Computed values

Fe$_2$CoPd(110) surface (space group P4/mmm, tetragonal), 3.8 Å film | revPBE | work function 4.3 eV
LaCuOS (space group P4/nmm, tetragonal), Te dopant on a S site, 1 in 8 | PBE | lattice constant a 4.029 Å | lattice constant c 8.645 Å | mean distance from the doped site to its 4 nearest neighbours 2.680 Å | change in volume per atom 2.769 %
rock-salt NiO | PBEsol (remark: doubtful) | density of states within about 0.4 eV of the Fermi level 0.961 states/eV per atom
RuRhGa$_2$ (space group Fm-3m, cubic), neutral Ga-on-Ru antisite, 32-atom cell, from the pure elements | MACE-MPA-0 (machine-learned potential) | defect formation energy 1.1 eV
ordered InSe$_{0.5}$S$_{0.5}$ (space group R3m, rhombohedral), two-dimensional (2D) nanosheet, 2 layers | PBE0@PBE | calculated band gap 2.5 eV
beta-Ag$_2$Te | PBEsol (remark: doubtful) | density of states within about 0.4 eV of the Fermi level 0.088 states/eV per atom
Se$_2$S (space group C2, monoclinic) | PET-OMat-S+D3(BJ) (machine-learned potential) | bulk modulus 21 GPa
ordered FeGe$_{0.5}$Si$_{0.5}$(100) surface (space group P2$_1$, monoclinic), 9.1 Å film | PBE | calculated band gap 0.0 eV
cubic K2PtBr6 (space group Fm-3m) | SCAN | calculated band gap 1.4 eV
Al$_2$NP (space group R3m, rhombohedral), Ga dopant on an Al site (4-fold site), 1 in 26 | r2SCAN | substitution energy 0.8 eV
TiMo (space group Pm-3m), V substituting for Mo, 1 in 16 | PBEsol | lattice constant a 3.124 Å | mean distance from the doped site to its 8 nearest neighbours 2.712 Å | change in volume per atom -0.177 %
HfZrSe4 (space group R-3m), (11-20) surface, 9.9 Å film | rev-vdW-DF2 (remark: doubtful: it includes the strain energy of another functional's geometry) | surface energy 0.0 J/m²
NbVO$_5$ (space group Cc, monoclinic), N dopant on an O site (site 5 of 5), 5% N | PBE (remark: doubtful) | largest spin moment on one atom 0.485 μB
O3-type NaCrS$_2$ (space group R-3m, rhombohedral), P dopant on a S site, 7.14% P | PBEsol | net spin moment of the cell 20 μB | largest spin moment on one atom 2.864 μB
cubic CsO$_4$Cl | LDA (remark: doubtful: it includes the strain energy of another functional's geometry) | energy of formation -1.0 eV per atom [experiment: CsO4Cl (Pnma): formation enthalpy -443.1 kJ/mol, or -0.7654 eV/atom (298 K)]
GaInPSb(11-20) surface (space group R3m, rhombohedral), 8.5 Å film | PBEsol | ionization potential 4.9 eV